Relaxed structures from a DFT study of these cases:
- an N vacancy with added 2 F near the interface of Al2SiO5 on GaN(0001)
- an N vacancy near the interface of Al2SiO5 on GaN(0001)

They can include metastable forms and reference structures, such as a clean host or a free molecule. Learned potentials proposed many of the starting structures, and made any amorphous part.

A periodic cell (Al30F2Ga75H4N74O76Si15, charge +1), relaxed in r2SCAN:
276
Lattice="11.4785 0 0 -0.4415 11.47 0 0.5053 -0.5656 23.5528" pbc="T T T"
N 3.588 0.934 0.027
N 7.238 8.615 0.04
N 0.997 10.147 0.034
N 0.468 1.674 0.056
N 2.694 3.974 0.081
N 8.072 5.566 0.072
N 10.282 7.857 0.06
N 9.38 10.881 0.071
Ga 8.462 0.736 0.494
Ga 5.384 1.505 0.491
Ga 7.571 3.747 0.538
Ga 3.636 7.543 0.533
Ga 10.683 3.017 0.634
Ga 4.506 4.53 0.569
Ga 1.412 5.308 0.616
Ga 9.875 6.016 0.6
Ga 6.695 6.838 0.619
Ga 0.584 8.343 0.647
Ga 5.849 9.84 0.556
Ga 2.818 10.565 0.583
Ga 2.243 2.203 0.68
Ga 8.936 9.091 0.716
Ga -0.333 11.387 0.703
N 8.472 0.701 2.477
N 5.395 1.458 2.478
N 7.596 3.756 2.506
N 4.508 4.517 2.54
N 3.613 7.573 2.531
N 5.845 9.89 2.523
N 2.287 2.207 2.611
N 10.68 2.997 2.581
N 1.419 5.316 2.569
N 9.821 6.055 2.562
N 6.719 6.824 2.579
N 0.558 8.348 2.583
N 8.944 9.113 2.636
N 2.756 10.631 2.553
N -0.351 11.387 2.622
Ga 5.831 3.25 3.138
Ga 6.717 0.194 3.151
Ga 3.641 0.938 3.18
Ga 0.511 1.712 3.217
Ga 8.903 2.483 3.161
Ga 2.746 4.024 3.161
Ga 11.137 4.782 3.197
Ga 8.043 5.54 3.17
Ga 4.943 6.304 3.164
Ga 1.88 7.08 3.223
Ga 10.271 7.83 3.221
Ga 7.154 8.605 3.197
Ga 4.08 9.35 3.162
Ga 0.998 10.128 3.219
Ga 9.348 10.909 3.215
N 6.725 0.186 5.117
N 8.908 2.479 5.123
N 5.83 3.257 5.099
N 2.736 4.032 5.119
N 11.136 4.776 5.147
N 8.042 5.541 5.134
N 4.942 6.307 5.13
N 4.072 9.362 5.135
N 3.623 0.953 5.163
N 0.506 1.708 5.163
N 1.863 7.089 5.175
N 10.265 7.847 5.175
N 7.152 8.61 5.154
N 0.983 10.139 5.174
N 9.365 10.905 5.167
Ga 5.42 1.48 5.715
Ga 2.266 2.263 5.715
Ga 11.571 -0.076 5.817
Ga 8.483 0.703 5.781
Ga 10.668 2.998 5.765
Ga 7.589 3.756 5.755
Ga 4.504 4.524 5.751
Ga 1.419 5.3 5.772
Ga 9.811 6.053 5.76
Ga 6.705 6.816 5.756
Ga 3.639 7.582 5.791
Ga 0.549 8.364 5.821
Ga 8.918 9.115 5.783
Ga 5.825 9.877 5.784
Ga 2.75 10.613 5.777
N 8.491 0.697 7.738
N 5.404 1.483 7.676
N 2.24 2.277 7.675
N 10.672 2.998 7.723
N 7.58 3.746 7.718
N 4.492 4.514 7.715
N 1.416 5.309 7.724
N 9.821 6.057 7.706
N 6.698 6.815 7.712
N 3.639 7.585 7.746
N 8.92 9.114 7.742
N 11.576 -0.083 7.799
N 0.566 8.397 7.786
N 5.813 9.88 7.75
N 2.754 10.641 7.784
Ga 3.606 1.005 8.037
Ga 6.711 0.203 8.329
Ga 11.137 4.779 8.341
Ga 8.043 5.548 8.291
Ga 10.264 7.843 8.337
Ga 0.498 1.722 8.356
Ga 8.917 2.488 8.359
Ga 5.807 3.255 8.365
Ga 2.73 4.047 8.36
Ga 4.942 6.287 8.378
Ga 1.877 7.083 8.377
Ga 7.15 8.594 8.36
Ga 4.067 9.343 8.45
Ga 9.351 10.881 8.415
Ga 1.009 10.168 8.492
F 3.523 1.527 9.887
N 8.064 5.548 10.218
N 6.72 0.206 10.259
N 0.474 1.711 10.334
N 8.923 2.492 10.325
N 5.791 3.226 10.329
N 2.709 4.104 10.345
N 11.149 4.764 10.298
N 4.958 6.218 10.333
N 1.877 7.09 10.312
N 10.283 7.821 10.271
N 7.146 8.575 10.311
N 4.089 9.234 10.415
N 9.338 10.864 10.4
N 1.037 10.194 10.542
Ga 9.815 6.05 10.839
Ga 2.112 2.427 10.921
Ga 7.586 3.807 10.851
Ga 6.719 6.778 10.879
Ga 0.531 8.325 10.926
Ga 5.85 9.869 10.933
Ga 8.471 0.708 10.964
Ga 10.651 3.027 10.978
Ga 1.385 5.369 10.974
Ga 8.913 9.028 11.004
Ga 11.511 -0.056 11.07
Ga 5.576 1.455 11.082
Ga 4.491 4.495 11.062
Ga 3.653 7.424 11.096
Ga 2.789 10.165 11.458
F 4.07 0.372 11.696
H 9.068 8.694 12.485
O 5.986 10.434 12.622
O 2.24 2.067 12.707
O 7.643 3.858 12.696
O 9.803 5.722 12.685
O 6.834 6.397 12.66
O 0.887 8.226 12.723
O 8.415 1.092 12.838
O 3.559 6.899 12.846
O 11.115 0.353 12.916
O 5.606 1.901 12.886
O 11.104 3.151 12.875
O 4.135 4.082 12.899
O 1.146 5.45 12.872
O 3.305 9.745 13.162
Al 0.624 1.77 13.522
Al 7.248 2.314 13.468
Al 11.095 4.829 13.517
Al 8.214 5.46 13.502
Al 3.915 2.111 13.579
Al 2.179 6.568 13.829
Al 9.527 0.146 13.902
O 8.126 10.071 14.015
Si 6.429 10.073 14.101
Si 0.516 8.782 14.189
Al 6.304 6.994 14.267
O 3.534 0.66 14.429
Si 4.263 4.663 14.437
O 10.464 8.756 14.533
O 1.248 10.189 14.516
Si 2.864 10.564 14.467
O 8.079 6.993 14.634
O 5.919 8.619 14.555
O 8.885 4.462 14.806
O 5.551 5.511 14.811
Al 8.79 8.592 14.872
O 7.256 2.378 15.14
O 4.056 3.138 15.111
O 2.958 5.439 15.115
O 1.193 7.515 15.055
O 6.463 -0.323 15.202
O 0.869 1.756 15.183
O 11.239 5.252 15.294
O 9.801 0.721 15.478
Si 9.8 4.753 16.042
O 3.533 10.209 15.96
Al 0.113 6.77 16.427
O 8.567 9.216 16.428
Al 1.074 0.838 16.574
Si 6.718 2.431 16.604
Al 5.608 -0.375 16.698
O 5.33 1.535 16.836
Al 3.65 2.438 16.801
O 10.127 3.37 16.872
O 9.683 6.117 16.948
Al 9.506 1.332 17.023
O 1.797 3.522 17.046
Al 2.791 5.068 16.999
O 0.767 10.611 16.953
O 6.66 3.897 17.221
O 2.721 0.996 17.259
O 1.471 6.207 17.425
O 11.165 8.167 17.384
Al 2.649 10.658 17.476
O 7.796 1.586 17.559
Al 0.245 3.248 17.749
O 4.063 3.932 17.727
O 3.89 6.634 17.698
O 6.7 6.798 17.72
Si 8.128 9.699 17.849
O 6.517 10.14 17.787
O 11.32 1.393 17.898
Si 0.38 9.427 18.009
O 9.376 -0.29 18.226
Al 8.422 6.74 18.224
O 2.013 9.073 18.253
O 4.207 10.864 18.281
Si 5.319 6.924 18.528
Al 2.414 7.346 18.465
Al 5.613 4.116 18.593
O 8.434 8.444 18.839
O 11.313 4.121 19.196
O 11.204 10.166 19.25
Al 10.745 0.141 19.272
O 8.81 5.315 19.269
O 4.959 8.326 19.286
Al 5.439 10.087 19.254
Al 7.544 1.73 19.407
O 9.166 2.551 19.463
O 6.204 2.827 19.632
O 5.394 5.608 19.551
Si 9.747 4.102 19.678
O 7.102 0.081 19.979
O 2.064 6.964 20.06
O 10.677 0.905 20.912
O 5.357 10.033 21.107
O 1.744 -0.364 21.289
O 7.659 1.98 21.349
O 1.414 2.571 21.295
O 10.103 3.83 21.306
O 2.329 4.729 21.305
O 9.39 7.302 21.295
O 6.355 7.506 21.344
O 8.052 9.862 21.35
O 4.608 2.61 21.41
O 2.934 9.057 21.356
Al 9.432 2.151 21.54
Si 6.236 2.94 21.515
O 6.694 4.483 21.497
Al 5.672 5.884 21.505
O 0.281 6.028 21.47
Si 2.421 6.356 21.499
O 4.053 6.686 21.503
Al 4.609 8.442 21.53
O 0.238 8.65 21.452
Si 6.766 10.808 21.493
Al 0.456 4.238 21.551
Al 7.935 8.143 21.689
Al 0.83 0.997 21.754
Al 3.048 3.207 21.786
Si 1.523 9.6 21.808
Si 10.874 7.321 21.855
H 4.045 0.37 22.559
H 8.54 5.015 22.604
H 9.883 10.238 22.604
N 7.183 -0.333 23.262
N 9.464 1.942 23.431
N 6.312 2.702 23.418
N 2.314 6.532 23.368
N 11.69 4.179 23.503
N 5.475 5.728 23.526
N 4.629 8.745 23.497

A periodic cell (Al30F2Ga75H4N74O76Si15, charge +1), relaxed in r2SCAN:
276
Lattice="11.4785 0 0 -0.4415 11.47 0 0.5053 -0.5656 23.5528" pbc="T T T"
N 3.599 0.913 0.029
N 0.475 1.651 0.045
N 1.004 10.124 0.031
N 2.704 3.95 0.08
N 8.082 5.544 0.082
N 10.287 7.835 0.057
N 7.247 8.6 0.056
N 9.389 10.859 0.078
Ga 8.471 0.71 0.516
Ga 5.396 1.487 0.498
Ga 3.651 7.524 0.541
Ga 10.699 2.992 0.65
Ga 7.579 3.728 0.56
Ga 4.516 4.508 0.574
Ga 1.42 5.278 0.622
Ga 9.886 5.993 0.607
Ga 6.707 6.819 0.635
Ga 0.589 8.318 0.648
Ga 5.857 9.827 0.567
Ga 2.825 10.543 0.589
Ga 2.251 2.179 0.682
Ga 8.949 9.069 0.73
Ga -0.322 11.367 0.708
N 8.486 0.674 2.494
N 5.411 1.435 2.483
N 7.612 3.73 2.524
N 4.523 4.49 2.546
N 3.628 7.543 2.535
N 5.86 9.867 2.531
N 2.303 2.179 2.612
N 10.701 2.967 2.594
N 1.436 5.282 2.575
N 9.838 6.024 2.57
N 6.734 6.799 2.592
N 0.572 8.313 2.585
N 8.958 9.086 2.647
N 2.768 10.602 2.557
N -0.336 11.363 2.626
Ga 6.731 0.17 3.168
Ga 3.656 0.911 3.189
Ga 0.535 1.683 3.239
Ga 8.924 2.456 3.181
Ga 5.845 3.224 3.156
Ga 2.763 3.99 3.181
Ga 11.156 4.753 3.218
Ga 8.06 5.516 3.187
Ga 4.958 6.274 3.182
Ga 1.896 7.045 3.234
Ga 10.284 7.799 3.234
Ga 7.168 8.582 3.215
Ga 4.095 9.32 3.167
Ga 1.007 10.097 3.224
Ga 9.366 10.882 3.232
N 6.743 0.16 5.134
N 8.94 2.45 5.143
N 5.853 3.231 5.116
N 2.763 3.985 5.143
N 8.063 5.516 5.149
N 4.962 6.274 5.149
N 4.094 9.322 5.132
N 3.648 0.916 5.167
N 0.543 1.676 5.184
N 11.163 4.742 5.169
N 1.887 7.042 5.186
N 10.273 7.811 5.185
N 7.167 8.583 5.173
N 0.987 10.098 5.175
N 9.384 10.875 5.181
Ga 5.436 1.454 5.734
Ga 11.589 -0.102 5.842
Ga 8.505 0.672 5.801
Ga 2.303 2.216 5.763
Ga 10.707 2.96 5.798
Ga 7.617 3.729 5.766
Ga 4.525 4.493 5.783
Ga 1.45 5.251 5.808
Ga 9.833 6.016 5.783
Ga 6.724 6.788 5.783
Ga 3.659 7.551 5.811
Ga 0.563 8.315 5.821
Ga 8.935 9.088 5.807
Ga 5.837 9.85 5.801
Ga 2.762 10.568 5.765
N 5.426 1.468 7.696
N 2.306 2.205 7.739
N 7.624 3.723 7.723
N 4.521 4.486 7.749
N 9.848 6.011 7.731
N 6.719 6.789 7.743
N 2.753 10.571 7.735
N 11.59 -0.102 7.814
N 8.514 0.669 7.757
N 10.731 2.953 7.755
N 1.465 5.234 7.766
N 3.662 7.556 7.769
N 0.574 8.317 7.771
N 8.932 9.09 7.768
N 5.817 9.86 7.77
Ga 3.647 0.908 8.066
Ga 6.732 0.185 8.337
Ga 8.067 5.52 8.324
Ga 0.564 1.684 8.446
Ga 8.961 2.462 8.365
Ga 5.861 3.248 8.377
Ga 2.781 3.961 8.44
Ga 11.173 4.736 8.374
Ga 4.958 6.261 8.414
Ga 1.903 7.025 8.387
Ga 10.27 7.805 8.351
Ga 7.154 8.579 8.387
Ga 4.061 9.326 8.471
Ga 1.002 10.098 8.456
Ga 9.375 10.86 8.458
F 3.688 0.872 9.97
N 6.701 0.232 10.272
N 8.982 2.482 10.312
N 11.187 4.734 10.346
N 8.081 5.534 10.256
N 1.908 6.998 10.326
N 10.258 7.785 10.289
N 7.117 8.586 10.34
N 0.59 1.702 10.42
N 5.884 3.265 10.352
N 2.793 3.925 10.421
N 4.955 6.218 10.376
N 0.958 10.045 10.414
N 4.037 9.304 10.459
N 9.34 10.866 10.452
Ga 7.667 3.772 10.907
Ga 9.836 6.02 10.858
Ga 6.725 6.771 10.895
Ga 0.531 8.233 10.885
Ga 8.459 0.737 10.981
Ga 5.506 1.501 10.959
Ga 10.718 2.977 10.986
Ga 1.474 5.246 10.969
Ga 8.906 9.025 11.02
Ga 5.819 9.898 10.965
Ga 11.586 -0.081 11.094
Ga 4.538 4.466 11.119
Ga 3.654 7.455 11.117
Ga 2.333 2.206 11.234
Ga 2.633 10.216 11.459
F 2.121 0.313 12.072
O 4.205 1.75 12.143
H 8.975 8.619 12.501
O 6.045 10.56 12.62
O 7.834 3.893 12.734
O 9.851 5.812 12.741
O 6.837 6.404 12.691
O 0.984 8.328 12.677
O 8.438 1.226 12.807
O 1.212 5.478 12.871
O 3.604 7.055 12.904
O 11.07 0.378 12.963
O 1.93 2.61 13.047
O 10.851 3.182 12.977
O 4.263 4.205 13.004
O 3.419 10.11 13.122
Al 11.161 4.879 13.469
Al 8.244 5.525 13.486
Al 0.449 1.844 13.636
Al 3.591 2.314 13.686
Al 9.488 0.226 13.821
Al 2.246 6.583 13.843
Al 8.234 2.641 13.977
O 8.162 10.17 14.012
Si 6.453 10.172 14.101
Si 0.554 8.801 14.153
Al 6.343 7.048 14.286
Si 4.358 4.745 14.537
O 6.013 8.689 14.525
O 10.495 8.779 14.473
O 1.292 10.175 14.535
Si 2.839 10.739 14.475
O 3.295 0.862 14.616
O 8.134 7.003 14.647
Al 8.819 8.637 14.806
O 6.814 2.502 14.94
O 8.796 4.344 14.854
O 5.603 5.626 14.949
O 1.183 7.505 15.019
O 6.472 -0.266 15.229
O 9.314 1.375 15.165
O 4.043 3.24 15.211
O 3.009 5.513 15.158
O 0.506 1.62 15.313
O 11.173 5.274 15.259
Si 9.775 4.777 16.044
O 3.535 10.322 15.954
O 8.608 9.323 16.345
Al 0.125 6.795 16.394
Si 6.582 2.471 16.5
Al 5.588 -0.349 16.706
Al 1.097 0.848 16.666
O 5.255 1.537 16.865
Al 9.463 1.529 16.933
Al 3.611 2.446 16.853
O 10.121 3.409 16.879
O 9.632 6.132 16.924
O 1.773 3.517 16.972
Al 2.789 5.078 17.007
O 0.78 10.613 16.962
O 6.555 3.918 17.18
O 2.694 1.02 17.395
O 7.731 1.658 17.429
O 1.451 6.206 17.423
O 11.158 8.177 17.356
Al 2.65 10.661 17.509
Al 0.25 3.259 17.747
O 3.875 6.639 17.728
O 6.696 6.819 17.736
O 3.988 3.927 17.823
Si 8.128 9.745 17.774
O 6.509 10.143 17.756
O 11.29 1.424 17.895
Si 0.356 9.434 18.011
O 9.352 -0.207 18.097
Al 8.413 6.759 18.236
O 1.988 9.07 18.281
O 4.21 10.848 18.3
Si 5.316 6.925 18.546
Al 2.391 7.34 18.491
Al 5.58 4.109 18.608
O 8.46 8.492 18.754
Al 10.682 0.184 19.225
O 11.313 4.119 19.191
O 11.126 10.19 19.213
Al 7.539 1.734 19.334
O 9.151 2.555 19.338
O 8.823 5.323 19.261
O 4.968 8.328 19.305
Al 5.462 10.083 19.25
O 6.208 2.822 19.621
O 5.405 5.607 19.561
Si 9.737 4.084 19.659
O 7.13 0.076 19.946
O 2.056 6.94 20.085
O 10.654 0.907 20.893
O 5.371 10.045 21.104
O 1.724 -0.395 21.274
O 7.68 1.972 21.317
O 1.416 2.551 21.285
O 10.085 3.775 21.28
O 2.33 4.713 21.312
O 9.383 7.319 21.282
O 6.369 7.504 21.348
O 8.061 9.86 21.341
O 4.621 2.608 21.405
O 0.251 8.617 21.44
O 2.946 9.05 21.354
Si 6.253 2.929 21.509
Al 0.448 4.215 21.549
O 6.714 4.471 21.492
Al 5.695 5.876 21.517
O 0.221 5.982 21.451
Si 2.459 6.334 21.513
O 4.076 6.677 21.502
Al 4.625 8.444 21.527
Si 6.782 10.816 21.484
Al 9.43 2.118 21.586
Al 0.823 0.974 21.739
Al 7.938 8.147 21.717
Al 3.053 3.187 21.785
Si 10.868 7.297 21.847
Si 1.526 9.575 21.806
H 4.06 0.346 22.561
H 8.543 4.989 22.614
H 9.888 10.216 22.612
N 7.197 -0.343 23.261
N 6.327 2.682 23.412
N 2.323 6.508 23.366
N 9.471 1.918 23.458
N 11.695 4.151 23.501
N 5.489 5.709 23.529
N 4.64 8.729 23.497

A periodic cell (Al30F2Ga75H4N74O76Si15, charge +1), relaxed in r2SCAN:
276
Lattice="11.4785 0 0 -0.4415 11.47 0 0.5053 -0.5656 23.5528" pbc="T T T"
N 3.588 0.936 0.025
N 7.238 8.617 0.038
N 0.998 10.149 0.032
N 0.468 1.676 0.054
N 2.695 3.976 0.079
N 8.072 5.567 0.07
N 10.282 7.859 0.059
N 9.38 10.883 0.069
Ga 8.461 0.737 0.493
Ga 5.383 1.506 0.491
Ga 7.571 3.749 0.537
Ga 3.637 7.545 0.532
Ga 10.683 3.02 0.632
Ga 4.506 4.532 0.569
Ga 1.412 5.309 0.615
Ga 9.875 6.017 0.597
Ga 6.696 6.84 0.618
Ga 0.584 8.345 0.646
Ga 5.849 9.842 0.555
Ga 2.818 10.567 0.582
Ga 2.243 2.205 0.678
Ga 8.936 9.093 0.714
Ga -0.333 11.389 0.701
N 8.469 0.703 2.475
N 5.393 1.461 2.477
N 7.593 3.758 2.504
N 4.506 4.52 2.538
N 3.612 7.576 2.529
N 5.843 9.893 2.521
N 2.285 2.209 2.609
N 10.678 2.999 2.578
N 1.417 5.318 2.567
N 9.819 6.057 2.559
N 6.717 6.826 2.578
N 0.557 8.35 2.58
N 8.942 9.116 2.633
N 2.754 10.634 2.551
N -0.352 11.39 2.619
Ga 6.715 0.197 3.15
Ga 5.828 3.252 3.137
Ga 3.639 0.941 3.18
Ga 0.509 1.714 3.215
Ga 8.9 2.485 3.159
Ga 2.745 4.026 3.16
Ga 11.135 4.785 3.194
Ga 8.04 5.542 3.167
Ga 4.941 6.306 3.163
Ga 1.878 7.082 3.22
Ga 10.27 7.832 3.218
Ga 7.152 8.608 3.194
Ga 4.078 9.352 3.161
Ga 0.997 10.131 3.216
Ga 9.346 10.913 3.212
N 6.721 0.19 5.116
N 8.904 2.482 5.12
N 5.825 3.26 5.099
N 2.733 4.034 5.117
N 11.132 4.778 5.143
N 8.037 5.543 5.131
N 4.937 6.309 5.129
N 4.068 9.364 5.133
N 3.62 0.957 5.162
N 0.503 1.711 5.161
N 1.86 7.092 5.171
N 10.262 7.851 5.171
N 7.146 8.613 5.151
N 0.98 10.143 5.171
N 9.361 10.909 5.163
Ga 5.415 1.483 5.715
Ga 2.262 2.267 5.715
Ga 11.567 -0.072 5.814
Ga 8.479 0.706 5.78
Ga 10.664 3 5.762
Ga 7.584 3.759 5.752
Ga 4.499 4.527 5.752
Ga 1.415 5.303 5.768
Ga 9.807 6.056 5.754
Ga 6.7 6.82 5.752
Ga 3.634 7.584 5.79
Ga 0.547 8.367 5.816
Ga 8.913 9.12 5.776
Ga 5.821 9.88 5.782
Ga 2.747 10.617 5.775
N 8.484 0.701 7.737
N 5.398 1.486 7.678
N 2.235 2.282 7.676
N 10.665 3 7.718
N 7.572 3.748 7.715
N 4.484 4.517 7.717
N 1.41 5.312 7.718
N 9.814 6.059 7.699
N 6.691 6.82 7.708
N 3.631 7.587 7.745
N 8.912 9.121 7.732
N 5.807 9.883 7.749
N 11.57 -0.078 7.794
N 0.564 8.401 7.778
N 2.751 10.646 7.782
Ga 3.6 1.009 8.04
Ga 6.705 0.205 8.331
Ga 11.133 4.781 8.334
Ga 8.035 5.551 8.282
Ga 10.258 7.851 8.319
Ga 0.492 1.726 8.354
Ga 8.911 2.492 8.358
Ga 5.801 3.258 8.366
Ga 2.721 4.053 8.365
Ga 4.935 6.29 8.375
Ga 1.868 7.082 8.377
Ga 7.145 8.598 8.356
Ga 4.061 9.345 8.448
Ga 9.346 10.885 8.41
Ga 1.004 10.173 8.485
F 3.514 1.529 9.892
N 8.053 5.552 10.208
N 10.275 7.834 10.247
N 6.714 0.207 10.262
N 0.465 1.716 10.331
N 8.913 2.497 10.326
N 5.783 3.23 10.332
N 11.141 4.766 10.284
N 4.95 6.222 10.331
N 1.861 7.087 10.313
N 7.143 8.579 10.306
N 2.694 4.114 10.353
N 4.082 9.233 10.414
N 9.334 10.87 10.396
N 1.034 10.202 10.531
Ga 7.578 3.814 10.849
Ga 9.812 6.062 10.805
Ga 2.102 2.434 10.921
Ga 6.711 6.783 10.871
Ga 0.518 8.333 10.91
Ga 5.844 9.868 10.933
Ga 8.467 0.711 10.962
Ga 10.645 3.035 10.977
Ga 1.359 5.372 11.003
Ga 8.911 9.032 10.997
Ga 11.508 -0.051 11.065
Ga 5.575 1.459 11.084
Ga 4.478 4.5 11.061
Ga 3.636 7.422 11.091
Ga 2.78 10.167 11.453
F 4.075 0.372 11.698
H 9.088 8.702 12.477
O 9.797 5.773 12.639
O 5.997 10.414 12.627
O 2.236 2.065 12.706
O 7.639 3.868 12.701
O 6.834 6.41 12.654
O 0.858 8.256 12.702
O 8.413 1.087 12.841
O 3.531 6.872 12.834
O 11.116 0.352 12.915
O 5.613 1.899 12.893
O 11.093 3.153 12.866
O 4.133 4.074 12.899
O 1.085 5.444 12.898
O 3.3 9.74 13.156
Al 0.616 1.781 13.518
Al 7.253 2.315 13.47
Al 8.231 5.472 13.467
Al 3.913 2.108 13.573
Al 10.997 4.823 13.565
Al 2.169 6.526 13.833
Al 9.532 0.14 13.898
O 8.148 10.053 14.016
Si 6.45 10.064 14.105
Si 0.527 8.787 14.179
Al 6.31 6.983 14.269
O 3.54 0.658 14.424
Si 4.268 4.653 14.437
O 1.243 10.202 14.512
Si 2.864 10.564 14.461
O 8.085 6.954 14.64
O 5.944 8.611 14.573
O 10.485 8.698 14.571
O 9.135 4.461 14.664
O 5.557 5.5 14.807
Al 8.802 8.563 14.879
O 1.252 7.545 15.043
O 7.299 2.445 15.142
O 4.064 3.129 15.109
O 2.965 5.425 15.122
O 6.489 -0.317 15.197
O 0.866 1.765 15.181
O 11.31 5.303 15.35
O 9.804 0.712 15.474
Si 9.854 4.775 16.044
O 3.542 10.21 15.952
Al 0.187 6.807 16.403
O 8.565 9.202 16.426
Al 1.082 0.844 16.568
Si 6.739 2.443 16.603
Al 5.622 -0.373 16.689
O 5.352 1.541 16.819
Al 3.667 2.437 16.798
O 10.14 3.385 16.869
O 9.613 6.113 16.933
Al 9.514 1.305 17.026
Al 2.802 5.067 17.009
O 0.774 10.615 16.954
O 1.805 3.525 17.063
O 2.732 0.998 17.249
O 6.681 3.905 17.23
O 1.498 6.222 17.435
O 11.177 8.163 17.383
Al 2.659 10.66 17.468
O 7.807 1.585 17.555
O 4.081 3.931 17.723
O 3.902 6.633 17.7
O 6.697 6.799 17.719
Al 0.248 3.25 17.755
Si 8.13 9.687 17.848
O 6.522 10.137 17.784
O 11.32 1.391 17.895
Si 0.389 9.427 18.007
O 9.383 -0.299 18.221
Al 8.414 6.73 18.224
O 2.025 9.079 18.251
O 4.218 10.873 18.272
Si 5.323 6.927 18.533
Al 2.438 7.356 18.477
Al 5.624 4.122 18.596
O 8.433 8.437 18.841
O 11.315 4.122 19.203
O 11.208 10.16 19.248
Al 10.749 0.135 19.273
O 8.808 5.317 19.283
O 4.954 8.331 19.285
Al 5.443 10.092 19.251
Al 7.547 1.731 19.406
O 9.167 2.552 19.464
O 6.205 2.825 19.63
O 5.399 5.611 19.556
Si 9.746 4.103 19.682
O 7.107 0.081 19.974
O 2.067 6.973 20.066
O 10.677 0.904 20.91
O 5.359 10.037 21.103
O 1.743 -0.362 21.286
O 7.658 1.978 21.349
O 1.415 2.573 21.292
O 10.103 3.828 21.309
O 2.331 4.731 21.302
O 9.391 7.306 21.295
O 6.357 7.508 21.341
O 8.054 9.866 21.348
O 4.608 2.608 21.408
O 2.938 9.067 21.354
Al 9.432 2.15 21.54
Si 6.235 2.939 21.517
Al 0.456 4.24 21.547
O 6.692 4.482 21.497
Al 5.673 5.886 21.508
O 0.282 6.03 21.469
Si 2.424 6.357 21.502
O 4.055 6.689 21.504
Al 4.61 8.447 21.53
O 0.241 8.652 21.451
Si 6.768 10.811 21.491
Al 7.936 8.146 21.686
Al 0.831 0.999 21.753
Al 3.049 3.209 21.784
Si 1.524 9.603 21.807
Si 10.876 7.323 21.853
H 4.045 0.372 22.556
H 8.54 5.016 22.602
H 9.883 10.239 22.602
N 7.183 -0.331 23.26
N 9.463 1.943 23.43
N 6.311 2.703 23.417
N 2.315 6.534 23.367
N 11.691 4.18 23.5
N 5.476 5.73 23.526
N 4.629 8.748 23.495
